- Pt7Au [No. 225]: EAM (force field) (remark: without LO-TO splitting) highest-frequency Γ mode without LO–TO splitting 159 cm-1
- SrCaRu2O6 [I-42m]: SevenNet-l3i5 (machine-learned potential) (remark: without LO-TO splitting) highest-frequency Γ mode without LO–TO splitting 561 cm-1